Calculated properties

r2SCAN predicts that Ti4Nb2In3C3 in C2/c has a mean Bader charge (Ti) of 1.47 e, a mean Bader charge (Nb) of 1.24 e, a mean Bader charge (In) of -0.74 e and a mean Bader charge (C) of -2.05 e. r2SCAN predicts that TiFe14Ga in Cmmm has a mean Bader charge (Ti) of 1.21 e, a mean Bader charge (Fe) of -0.07 e and a mean Bader charge (Ga) of -0.23 e. r2SCAN gives Fe5Ni in Cmmm a mean Bader charge (Fe) of 0.08 e and a mean Bader charge (Ni) of -0.42 e. r2SCAN+rVV10 predicts that LiLaSb2 in P4/nmm has a mean Bader charge (Li) of 0.85 e, a mean Bader charge (La) of 1.54 e and a mean Bader charge (Sb) of -1.20 e. r2SCAN predicts that Ta4NbCr in P4/mmm has a mean Bader charge (Ta) of 0.05 e, a mean Bader charge (Nb) of 0.06 e and a mean Bader charge (Cr) of -0.26 e. r2SCAN predicts that Ca4Cu3Al in Pmm2 has a mean Bader charge (Ca) of 1.30 e, a mean Bader charge (Cu) of -1.51 e and a mean Bader charge (Al) of -0.67 e. r2SCAN gives Ti4AuSi4 in C2/m a mean Bader charge (Ti) of 1.30 e, a mean Bader charge (Au) of -1.54 e and a mean Bader charge (Si) of -0.92 e. r2SCAN gives Ba3LaV3O12 in Cm a mean Bader charge (Ba) of 1.63 e, a mean Bader charge (La) of 2.27 e, a mean Bader charge (V) of 2.22 e and a mean Bader charge (O) of -1.15 e.